Simulation summary

At the HSE06+rVV10 on r2SCAN+rVV10 geometries level, one Pt atom on free-standing monolayer 1H-WSe2 with two Se vacancies, one in each face and as close as they can be (where it lands, in a periodic sheet of 79 atoms) shows a highest occupied molecular orbital (HOMO) energy with respect to the vacuum on the atom's side of the sheet of -5.49 eV and an ε_LUMO relative to E_vac on the atom's side of -3.76 eV.